Computed values

With DFT-HSE06, we obtain for LaCaBa2Sb2 in P-4m2 (lattice fixed to that of Ba2CaScSb2) a calculated energy gap of 0.00 eV. With MACE-MPA-0 (machine-learned potential), we obtain for PdPtHf2 in Amm2 an atomic volume of 18.7 Å³/atom. With mBEEF, we obtain for RuMoV2 in Fm-3m (remark: doubtful) an average vF of 2.718 10⁵ m/s. With DFT-PBEsol, we obtain for ordered Hf0.5Zr0.5GeSb in Imma an E_form of -0.62 eV atom⁻¹. With MACE-MPA-0 (machine-learned potential), we obtain for AuIn2ScO6 in P-1 an atomic volume of 12.6 Å³/atom. With LAK, we obtain for BiRuTa in F-43m (lattice fixed to that of TaRuSb) a calculated direct band gap of 1.490 eV. Calculations on AlGaSe3 in Cc with DFT-HSE06 yield a calculated energy gap of 2.33 eV. With MACE-MPA-0 (machine-learned potential), we obtain for Rh3FeMn2Zr6 in Cmmm an E_form of -0.49 eV atom⁻¹.